Crystal; Space group; Case; Functional; Remark; Result
In5PAs3Sb; Imm2; -; LAK; -; mean electron effective mass 0.04 electron masses
VPd2; Cmcm; lattice parameters set to VCu2 values; HSE06; -; density of states within about 0.2 eV of the Fermi level 0.647 states/eV per atom
LiScAuAl; F-43m; -; PBEsol on HSE06 bands with spin–orbit coupling; -; "electron mobility at 300 K (mean over directions) 91.83 cm²/(V s); hole mobility at 300 K (mean over directions) 228.8 cm²/(V s)"
LiFeF6; R-3; -; rVV10+U; -; mean electron effective mass 5.39 electron masses
Ti2MoSi; P42/mmc; -; r2SCAN; -; density of states within about 0.2 eV of the Fermi level 1.246 states/eV per atom
SrGaAs; P3m1; -; r2SCAN; -; "lowest optical phonon at the zone centre (negative if imaginary) 118.0 cm⁻¹; mean lattice thermal conductivity at 300 K 5.261 W/(m K); lattice thermal conductivity across the c axis at 300 K 5.611 W/(m K); lattice thermal conductivity along the c axis at 300 K 4.562 W/(m K); mean lattice thermal conductivity at 300 K with a single isotope of each element 5.281 W/(m K)"
ordered Hg0.75Zn0.25Te; Amm2; under 4 GPa pressure; r2SCAN; -; "lattice constant a 4.444 Å; lattice constant b 8.913 Å; lattice constant c 12.56 Å; density 7.856 g/cm³; mean distance to the nearest neighbour 2.682 Å; shortest distance from Hg to its first shell of neighbours 2.749 Å"
Li2In; Cmcm; -; HSE06; -; computed band gap 0.00 eV
ordered Cd0.25Zn0.75S; Amm2; -; r2SCAN; -; volume 22.0 Å³ per atom
CaCdO2; P3121; -; HSE06; without LO-TO splitting; highest zone-center phonon frequency 522 cm⁻¹
Hg4Se2STe; Pm; -; HSE06; -; volume 30.0 Å³ per atom
La2CoRhSi6; Amm2; -; r2SCAN; -; volume 17.4 Å³ per atom